Computed values

Q: What does DFT (r2SCAN) give for an O atom (bonded to 1 In and 2 Ga; 3.46 Å from the defect) at an O vacancy (charge 0; the missing O was bonded to 2 In and 1 Ga; nearest metals In at 1.9 Å, In at 2.0 Å, Ga at 2.9 Å, Zn at 3.9 Å and Zn at 4.0 Å) in amorphous InGaZnO4 of low density (5.53 g/cm³) (remark: not checked against measurements; a learned potential made the glass; with the core hole its sign may differ)?
A: The initial-state chemical shift of the O 1s binding energy from its mean in the defect-free film is 0.04 eV and the initial-state O 1s core-level binding energy shift relative to the same atom in the defect-free structure is -0.10 eV.